Calculated properties

## Ca2TiSnO6 (space group Pmm2)
SevenNet-l3i5 (machine-learned potential) results
remark: without LO-TO splitting
ω_max(Γ): 751 cm^-1

## AlGa3P4 (space group P-43m), under biaxial strain of +1.2% in the (001) plane
DFT-PBE results
remark: doubtful
electron effective mass: 0.19 m₀

## Ta2PSbS2 (space group Cm), [010], [100] shear strain component = +1.5%
AM05 results
DOS within ~0.2 eV of E_F: 0.368 states/eV per atom
strain energy: 0.800 meV atom⁻¹
shear stress: 0.929 GPa

## Fe2Cu2InAl (space group P-6m2), at 10 GPa
PW91 results
density of states at the Fermi level: 0.979 states/eV per atom
near-E_F spin polarization: -64.21 %
maximum site-projected spin moment: 2.129 μB